When CoCu<sub>8</sub>Sr<sub>7</sub>O<sub>16</sub> (P1) is calculated with r2SCAN+U, the ρ<sub>calc</sub> is 5.74 g/cm³.

We ran r2SCAN+rVV10 on Hg2ZnS3 (Cmc21) and found that its K<sub>0</sub> is 68 GPa.

When SnIn<sub>2</sub>ZnAs<sub>4</sub> (I-42m) is calculated with HSE06 with spin-orbit coupling, the difference between the direct and fundamental band gaps (HSE06+SOC) is 0.00 eV and the HSE06 band gap reduction due to spin-orbit coupling is 0.12 eV.

When a neutral Zn vacancy defect (VZn) in SnIn<sub>2</sub>ZnP<sub>4</sub> (I-42m) is calculated with r²SCAN, the net magnetic moment of the vacancy supercell relative to the pristine supercell is 0.00 μB.

When Pt<sub>2</sub>Bi<sub>2</sub>O<sub>7</sub> pyrochlore is calculated with DD-r2SCANH with spin-orbit coupling, the computed band gap E<sub>g</sub> is 1.72 eV.

We ran G₀W₀@r2SCAN (with r2SCAN's spin-orbit coupling added) on AlInAg<sub>2</sub>Te<sub>4</sub> (I-4) and found that its computed minimum direct band gap (G0W0+SOC) is 1.46 eV and its computed difference between the direct and fundamental band gaps (G0W0+SOC) is 0.00 eV.

We ran r²SCAN on the (001) surface plane of Ti<sub>6</sub>CN<sub>2</sub> (C2/m) (remark: on (001), with the saddle 0.88 eV below the gas) and found that its E<sub>a</sub>(NH<sub>3</sub>(g) dissociative adsorption, r2SCAN) is 0.00 eV.

We ran r2SCAN+U on Ni<sub>4</sub>MgO<sub>8</sub> (R3m) and found that its total magnetic moment per atom is 0.00 μB per atom.

When NbO<sub>5</sub>As (P4/nmm) is calculated with r²SCAN, the shear modulus is 53.5 GPa and the Young's modulus E is 137 GPa.

When the (310) surface plane of AgSc<sub>3</sub>N (Pm-3m) is calculated with r²SCAN, the specific surface energy is 1.57 J m-2.

We ran r²SCAN on Ti<sub>5</sub>ScN<sub>4</sub> (C2/m) and found that its K<sub>0</sub> is 205 GPa.

When ordered MgTe<sub>0.75</sub>Se<sub>0.25</sub> (Pmm2) is calculated with r2SCAN+rVV10, the ρ<sub>calc</sub> is 3.70 g/cm³, the decomposition energy (negative if stable) is 18 meV per atom and the E<sub>coh</sub> is 3.31 eV per atom.

We ran HSE06+D3 on GaZnAgS<sub>3</sub> (I-42d) and found that its computed E<sub>g</sub>^dir is 2.49 eV, its computed band gap in the presence of spin-orbit coupling is 2.48 eV, its ρ<sub>calc</sub> is 4.63 g/cm³ and its decomposition energy (negative if stable) is 15 meV per atom.

We ran r2SCAN+rVV10 on TlV2Te4 (C2/m) and found that its volume per atom is 29.1 Å³ per atom.

When Cu<sub>12</sub>Ca (I4/mmm) is calculated with r²SCAN, the formation energy per atom is -0.03 eV per atom.

When the (110) surface of ZnAl2GeN4 (I-42m) is calculated with band alignment in G0W0 (on r2SCAN's bands), the G₀W₀ ionisation potential (IP) is 7.55 eV and the E<sub>vac</sub> − E<sub>CBM</sub> (G0W0, most stable face) is 2.88 eV.